Formula & Space group & Case & Method & Volume [Å³ per atom] \\
\hline
Al₂Ga₂SbAs₃ & Pmm2 & ε_biax = +0.75% in the (001) plane & LDA & 23.9 \\
IrNiSi₂ & Pmm2 & - & r2SCAN & 12.5 \\
YPt₃B & P4mm & - & r2SCAN & 15.8 \\
Be₂Si₂P₃Bi & C2 & - & HSE06 & 18.7 \\